r²SCAN+SOC run on Y5InGa2 in Fmmm, Tl substituting for In, 1 in 4 finished: DOS near E_F (about ±0.4 eV) = 0.827 states/eV per atom
r2SCAN run on Sc3Pd12Sb (scandium palladium antimonide) in P4/mmm, neutral vacancy on the scandium sublattice (site 2 of 2), periodic cell with 32 atoms finished: DOS near E_F (about ±0.4 eV) = 0.640 states/eV per atom
r2SCAN run on Y-Rh-Pd-In compound Y2Rh3PdIn2 in P3m1, neutral indium-on-yttrium antisite (next to 6 In, 3 Pd and 5 Rh), periodic cell with 32 atoms finished: DOS near E_F (about ±0.4 eV) = 0.561 states/eV per atom
SCAN run on C15 TiCr2, substitutional silver on the titanium site, 25% Ag doping finished: DOS near E_F (about ±0.4 eV) = 0.953 states/eV per atom
HSEsol run on Hf5GaSb3 in P63/mcm, Ge substituting for Ga, 1 in 4 finished: DOS near E_F (about ±0.4 eV) = 0.326 states/eV per atom
MVS run on Mn-Fe-Ni compound MnFe3Ni in Fmm2 finished: DOS near E_F (about ±0.4 eV) = 0.723 states/eV per atom, spin polarization P close to the Fermi level = -48.13 %, maximum spin magnetic moment on a single atom = 3.184 Bohr magnetons
PBEsol run on Sn3PtTe8 (tin platinum telluride) in P-3m1 finished: DOS near E_F (about ±0.4 eV) = 0.499 states/eV per atom, ΔE_mix vs. P-3m1 PtTe2 and P-3m1 SnTe2 = 0.438 meV per atom
PBEsol run on VTaO4 in I-4m2 finished: DOS near E_F (about ±0.4 eV) = 0.486 states/eV per atom, spin polarization P close to the Fermi level = 91.12 %, maximum spin magnetic moment on a single atom = 1.546 Bohr magnetons
PBEsol run on InAl5N5As in P3m1, neutral vacancy on the nitrogen sublattice (site 2 of 5), periodic cell with 36 atoms finished: DOS near E_F (about ±0.4 eV) = 0.217 states/eV per atom
MS-B86bl run on Sn3Sb2Se6 in P-31m, substitutional copper on the tin site (site 2 of 2), 1/9 substitution (remark: doubtful) finished: DOS near E_F (about ±0.4 eV) = 0.194 states/eV per atom
r2SCAN run on Ca-Au-Ag compound CaAu10Ag2 in P-1 (remark: doubtful) finished: DOS near E_F (about ±0.4 eV) = 0.234 states/eV per atom
r²SCAN+SOC run on PdAsS in P213, substitutional tellurium on the sulfur site, 1/8 substitution finished: DOS near E_F (about ±0.4 eV) = 0.408 states/eV per atom